{"formula": "wurtzite ZnO", "sg": "P63mc", "case": "(10-10)-oriented surface, 5.7 Å film", "experiment": "bulk ZnO (P63mc): band gap = 3.2 eV (bulk)", "xc": "HSE06@PBE", "theoretical smallest direct gap [eV]": 2.948}
{"formula": "tetragonal In3P2Sb", "sg": "I-4m2", "case": "(100)-oriented surface, 6.5 Å film", "xc": "DFT (PBE)", "remark": "doubtful: it includes the strain energy of another functional's geometry", "surface energy [J/m²]": 0.52}
{"formula": "rhombohedral CsNdTe2", "sg": "R-3m", "case": "(11-20)-oriented surface, 4.6 Å film", "xc": "CHGNet 0.3.0 (machine-learned potential)", "remark": "not the ground state", "surface energy [J/m²]": 0.27}
{"formula": "orthorhombic HfSiO4", "sg": "Cmmm", "case": "(010)-oriented surface, 9.7 Å film", "xc": "HSE06@PBE", "electron affinity [eV]": 4.98}
{"formula": "monoclinic ZrSn2S6", "sg": "C2/m", "xc": "HSE06@PBE", "theoretical band gap [eV]": 1.59}
{"formula": "trigonal Cd3S2Se", "sg": "P-3m1", "xc": "r2SCAN meta-GGA", "lattice constant a [Å]": 3.911, "lattice constant c [Å]": 9.581, "density [g/cm³]": 6.284, "mean distance to the nearest neighbour [Å]": 2.754, "shortest distance between two atoms [Å]": 2.742}
{"formula": "orthorhombic NiSi", "sg": "Pmmn", "case": "(100)-oriented surface, 13.3 Å film", "xc": "r2SCAN meta-GGA", "density of states within about 0.2 eV of the Fermi level [states/eV per atom]": 0.296}
{"formula": "kesterite Ag2ZnSiSe4", "case": "(100)-oriented surface, 9.0 Å film", "xc": "MACE-MPA-0 (machine-learned potential)", "surface energy [J/m²]": 0.41}
{"formula": "WMoS2Se2", "sg": "P-6m2", "case": "neutral Mo-on-W antisite, 24-atom cell, from the pure elements", "xc": "r²SCAN+D3(BJ)", "remark": "doubtful: it includes the strain energy of another functional's geometry", "formation energy [eV]": -0.42}
{"formula": "Sc5Al2N7", "sg": "R-3m", "case": "O substituting for N (site 3 of 4), 14.3% O", "xc": "DFT (PBE)", "lattice constant a [Å]": 3.107, "lattice constant c [Å]": 53.49, "mean distance from the doped site to its 6 nearest neighbours [Å]": 2.263, "change in volume per atom [%]": 0.174}
{"formula": "hexagonal ordered MgCl1.5Br0.5", "sg": "P-6m2", "case": "(11-20)-oriented surface, 10.8 Å film", "xc": "DFT (PBEsol)", "surface energy [J/m²]": 0.07}
{"formula": "rhombohedral CuInPI", "sg": "R3m", "case": "(11-20)-oriented surface, 18.6 Å film", "xc": "HSE06+D4", "ionization potential [eV]": 5.47}
{"formula": "LaIrIn5", "sg": "P4/mmm", "case": "Ag substituting for Ir, 1 in 4", "xc": "DFT (PBEsol)", "lattice constant a [Å]": 4.712, "lattice constant c [Å]": 7.533, "mean distance from the doped site to its 8 nearest neighbours [Å]": 2.838, "change in volume per atom [%]": 1.349}
{"formula": "orthorhombic HfPdSi", "sg": "Pnma", "case": "(001)-oriented surface, 7.5 Å film", "xc": "DFT (PBEsol)", "surface energy [J/m²]": 2.59}
{"formula": "CrOCl", "sg": "Pmmn", "case": "sheet, 2 layers", "experiment": "bulk CrOCl (Pmmn): band gap = 2.8 eV", "xc": "PBEsol+U", "theoretical band gap [eV]": 1.41}
{"formula": "rhombohedral ordered CdSe0.5Te0.5", "sg": "R3m", "case": "Bi on the Cd site (Bi_Cd) (next to 1 Se and 3 Te), 1 in 14", "xc": "PBEsol+D3", "remark": "doubtful: the moment doesn't fit the electron count, so bands are partly filled on this k-mesh", "net spin moment of the cell [μB]": 0.750, "largest spin moment on one atom [μB]": 0.329}